Task: estimate the DD-PBE0 on HSE06 geometries result for In on Si's site next to Sn on Si's site in diamond cubic Si (Fd-3m) (charge 0, spin 1/2, about C3v symmetry, nucleus: Si with 4 Si at 2.34 to 2.36 Å, 7.87 Å from the atom with the most spin, mean of 3 alike).
Answer: net spin on the atom (in its Voronoi cell) 0.013 electrons